PBEsol predicts that ZnCd₂MgO₄ in #12 has a calculated Eg^dir of 0.738 eV.

r2SCAN gives neutral Pd on the Y site in Al₃Pd₄Y in #166 (32-atom cell) a mean density of states in a window of roughly ±0.4 eV centred on EF of 0.367 states/eV per atom.

r2SCAN+D3(BJ) predicts that In-site Sc in 3R-silver indium oxide (1 in 7) has a substitutional energy of -4.83 eV.

LDA gives the (001) face of CrGe₂ in #62 (8.2 Å film) (remark: doubtful: it includes the strain energy of another functional's geometry) a surface energy per unit area of 2.21 J m⁻².

r2SCAN predicts that an atomically thin sheet of TaZrHfS₆ has a mean density of states in a window of roughly ±0.4 eV centred on EF of 0.379 states/eV per atom.

LAK gives AlNbO₄ (aluminum orthoniobate) in #15 (remark: doubtful: it includes the strain energy of another functional's geometry) a formation energy from the elements of -3.09 eV per atom.

HSE06 predicts that Al₃Ga₃In₂Sb₈ in #1 has a calculated largest spacing between adjacent energy levels near the Fermi level of 0.770 eV and a calculated E_gap (HOMO-LUMO) of 0.770 eV.

r2SCAN predicts that a neutral Ga vacancy (site 2 of 2) in GaCsSe₂ in #5 (32-atom cell) has a calculated largest spacing between adjacent energy levels near the Fermi level of 1.576 eV and a calculated E_gap (HOMO-LUMO) of 0.000 eV.

HSE06 predicts that the (100) face of CuRhZrSi₂ in #119 (7.5 Å film) has a vacuum work function of 4.44 eV.

r2SCAN gives a neutral Sc vacancy in a sheet of InScS₃ (20-atom cell) (remark: doubtful: the cell, or its vacuum, may be too small for this result) a valence band maximum below the vacuum level of 6.65 eV.

HSE06 gives Bi-site Zr in a sheet of Bi₂Sb₂S₃Te₃ (1 in 4) a calculated largest spacing between adjacent energy levels near the Fermi level of 0.620 eV and a calculated E_gap (HOMO-LUMO) of 0.000 eV.

HSE06 predicts that the (110) face of ZnAgAu₂ in #123 (4.2 Å film) has a vacuum work function of 4.47 eV.

r2SCAN+D3(BJ) predicts that Mo2VSe5Te in Cm has a mean atomic volume of 21.3 A^3/atom.

r2SCAN+D3(BJ) gives an atomically thin sheet of Hf₂S₃Se in #6 (1 layer) a calculated bandgap energy of 1.29 eV.

LDA gives Li2CdSiS4 in I-4 an effective mass of electrons of 0.35 m₀.

PBEsol gives VCoGe in F-43m a birefringence Δn (ne − no) of 0.000.

HSE06 gives a neutral Ag vacancy in AlAgRuMo₅ in #25 (32-atom cell) (remark: doubtful: the average over energy may be far from the value at the Fermi level itself, and can even change the other way) a mean density of states in a window of roughly ±0.4 eV centred on EF of 0.478 states/eV per atom.

HSE06 gives the (100) face of Cd₂MgS₂Se in #44 (4.1 Å film) an electron affinity (EA) of 3.33 eV.

PBEsol gives ZnW₄Ta₅ in #123 a formation energy from the elements of -0.07 eV per atom.

r2SCAN+D3(BJ)-ATM predicts that YLuO₄ in #8 has a directional harmonic mean hole mass ⟨1/mh*⟩⁻¹ of 2.086 m₀.

HISS gives the (010) face of In₂HgCu₂S₅ in #8 (5.9 Å film) a valence band maximum below the vacuum level of 5.41 eV.

PBEsol predicts that C-site N (next to 3 Mn and 3 Ti) in Ti₃MnC₂As₂ in #156 (1 in 8) has a mean density of states in a window of roughly ±0.4 eV centred on EF of 0.436 states/eV per atom, a spin polarisation near the Fermi level of 2.35 %, a total spin moment ms of the cell of 5.964 μ_B and a largest on-site spin moment of 1.660 μ_B.

vdW-DF2 predicts that Mg-site Sb in MgCs₃H₅ in #140 (1 in 4) has a total spin moment ms of the cell of 1.002 μ_B and a largest on-site spin moment of 0.176 μ_B.

PBEsol+DMFT predicts that GaRh₃Sc₂ in #164 has a largest persistent d-electron local moment in the paramagnet of 0.036 μ_B, a maximum short-time (τ = 0) d-shell moment of 1.181 μ_B and a quasiparticle mass renormalization of 1.040.

PBEsol gives the (010) face of Cu₃Co in #12 (3.7 Å film) a vacuum work function of 4.56 eV.

vdW-DF2 gives Al-site Cd in Al₂In₃P₅ in #12 (1 in 6) (remark: doubtful: it includes the strain energy of another functional's geometry) a substitutional energy of 1.14 eV.

HSE12s predicts that a neutral Ge vacancy (site 2 of 2) in Ba2CuGe3 in Fmmm (24-atom cell) has a mean density of states in a window of roughly ±0.4 eV centred on EF of 0.342 states/eV per atom.

PBEsol predicts that Zn-site Li in ZnPd₅Nb in #123 (1 in 4) has a substitutional energy of 0.80 eV.

HSE06 gives the (112̄0) face of Sc₂N in #186 (8.0 Å film) a mean density of states in a window of roughly ±0.2 eV centred on EF of 0.713 states/eV per atom.

r2SCAN+rVV10 gives a sheet of PtPdTe3S in P3m1 (2 layers) a calculated bandgap energy of 0.00 eV.

WC gives tetragonal lead(II) titanate in #99 (remark: doubtful: it relaxed to a cell whose proportions differ from the given one's by over 8%) a bulk modulus of 108 GPa. Experimentally, it has a bulk modulus of 82.4 GPa (tetragonal perovskite, powder, 298 K, Birch-Murnaghan fit, K0' fixed at 4, diamond-anvil X-ray diffraction).

PBEsol gives Co substituting for Ni (next to 4 Fe, 4 Ni and 4 Pt) in Fe3Pt2Pd2Ni3 in P4mm (16.7% Co) (remark: doubtful: differences from other cells or methods may come from unequal k-meshes, smearings or other settings) a total spin moment ms of the cell of 24.87 μ_B.